Computed values

formula  space group  system  theory  remark  energy relative to the P63/mmc structure [meV/atom]
copper selenide (CuSe)  P63mc, no. 186  -  PBE+D3  doubtful: it includes the strain energy of another functional's geometry  13.65
BN  P-6m2, no. 187  -  DFT (r2SCAN)  doubtful: it includes the strain energy of another functional's geometry  -1.75
titanium germanide (TiGe)  F-43m, no. 216  -  WC  doubtful: it includes the strain energy of another functional's geometry  624.4
C  R-3m, no. 166  initial symmetry R-3m, configuration 1  CHGNet 0.3.0 (machine-learned potential)  doubtful: it includes the strain energy of another functional's geometry  -5.74